Calculated properties

Ca1 Hf2 O6 Sr1 (space group No. 25) by DFT-PBE => a-axis lattice constant 4.116 Å, b-axis length 8.233 Å, unit-cell parameter c 4.220 Å, calculated density 6.743 g/cm³, avg. NN distance rNN 2.143 Å
Al1 As3 Sc2 (space group No. 187) by DFT-PBE => a-axis lattice constant 3.829 Å, unit-cell parameter c 9.658 Å, calculated density 4.626 g/cm³, avg. NN distance rNN 2.725 Å